Computed values

MgInGa (F-43m) was studied in r²SCAN (remark: metallic, and in good metals electrons carry most of the heat), where its ratio of bulk modulus to shear modulus equals 1.89, its compressional wave velocity equals 4.13 km/s, its transverse speed of sound equals 2.30 km/s, its mean sound velocity vm equals 2.56 km/s, its Debye temperature (ΘD) equals 270 K and its amorphous limit of the lattice thermal conductivity equals 0.61 W/m-K.
C22H18N4O2 (P-1) was studied in r²SCAN+rVV10, where its electron density-of-states effective mass equals 2.9 m_e, its electron effective density of states (Nc) at room temperature equals 1.3e+20 cm⁻³, its energy offset of the second conduction band from the first equals 0.28 eV, its valence-band hole effective mass equals 32 m_e, its density of states effective mass of holes equals 13 m_e and its hole effective density of states (Nv) at room temperature equals 1.2e+21 cm⁻³.
GaNi3Te2 (P6_3/mmc) was studied in HSE06, where its theoretical bandgap energy equals 0.00 eV.
Ca2Na3S6Sb (C2/m) was studied in r²SCAN shifted to the HSE06 gap, where its theoretical absorption threshold measured from the band-gap energy equals 0.06 eV, its direct absorption onset at α = 10 μm⁻¹ equals 2.34 eV, its α_dir(589 nm) equals 5.3 per μm and its ideal solar cell efficiency for a 0.5 μm thick absorber with direct absorption only equals 22.8 %.